We ran PBEsol+DMFT on LuNi4Ge (F-43m) (on the lattice of LuNi4Sn) and found that its theoretical band gap is 0.00 eV.
We ran LDA on ordered In0.75Al0.25Sb0.5As0.5 (R3m, no. 160) ((0001) in-plane biaxial strain of +2.4%) and found that its theoretical band gap is 0.00 eV.
We ran LDA on ZrSn2S4Se2 (P3m1) (at 3 GPa) and found that its theoretical band gap is 0.38 eV.
When Ga2 Sn1 Te1 (I-42d, no. 122) is calculated with evGW0@r²SCAN, the theoretical band gap is 0.83 eV.